DFT results

LiNa₃Cs₄Si₂O₈ in P1, No. 1; GGA-PBE (remark: doubtful: the cell and its end members may not have kept one structure); energy of mixing from Cs2Li2SiO4 and Cs2Na2SiO4 in the P-1 structure: 7.515 meV/atom
Cs4NaLi3Si2O8 in P1; GGA-PBE; energy of mixing from Cs2Li2SiO4 and Cs2Na2SiO4 in the P-1 structure: 14.24 meV/atom